| compound | space group | functional | remark | magnetic moment [μB per atom] |
|---|---|---|---|---|
| BaCaGe | Pnma, orthorhombic | r²SCAN | - | 0.00 |
| ordered Ga$_{0.2}$Al$_{0.8}$As | P2$_1$, monoclinic | r2SCAN+rVV10 | - | 0.00 |
| RbCoTe2 | P-1 | r2SCAN+rVV10 | - | 0.00 |
| KTaS$_3$ | P2$_1$, monoclinic | r2SCAN+rVV10 | - | 0.00 |
| TaPtSi | P$\bar{6}$2m, hexagonal | r²SCAN | - | 0.00 |
| SrLuCuCoO$_5$ | P4mm, tetragonal | r2SCAN+rVV10 | - | 0.00 |
| potassium fluoride (KF) | Fm$\bar{3}$m, cubic | r²SCAN | - | 0.00 |
| Ti$_3$Mn | Pm$\bar{3}$n, cubic | PBEsol | - | 0.00 |
| Rb$_3$AsSe$_4$ | I$\bar{4}$3m, cubic | r2SCAN+rVV10 | - | 0.00 |
| AgCuBr$_2$ | P$\bar{4}$m2, tetragonal | r2SCAN+rVV10 | - | 0.00 |
| aluminium phosphide (AlP) | P$\bar{3}$m1, trigonal | r2SCAN+rVV10 | - | 0.00 |
| Sr3Pt3Bi4 | I-43d | r²SCAN | - | 0.00 |
| Li4CoTeO6 | C2 | r2SCAN+U | the magnetic order is undecided | 0.25 |
| CuAlSi$_2$N$_4$ | I$\bar{4}$, tetragonal | r²SCAN | - | 0.00 |
| RbFeIO$_6$ | P312, trigonal | r²SCAN | the magnetic order is undecided | 0.22 |
| HgBrCl | Pnma | r2SCAN+D4 | - | 0.00 |